Computed values

At the r2SCAN level, CoAl (space group Pm-3m) (compression ∥ [111], all other σij = 0) shows a lateral strain ε_lat parallel to [1-10] at 0.8% axial shortening of 0.1 %, a lateral strain ε_lat parallel to [1-10] at 2% axial shortening of 0.4 %, a lateral strain ε_lat parallel to [1-10] at 4% axial shortening of 0.7 %, a lateral strain ε_lat parallel to [1-10] at 6% axial shortening of 1.1 %, a lateral strain ε_lat parallel to [1-10] at 8% axial shortening of 1.4 % and a lateral strain ε_lat parallel to [1-10] at 10% axial shortening of 1.8 %.